[DFT-PBEsol] Al1 N3 Sc1 Y1 in P2/m, 1/1 SL: mean Sc–neighbor distance (6 nearest neighbors) = 2.218 Å, mean Al–neighbor distance (6 nearest neighbors) = 2.191 Å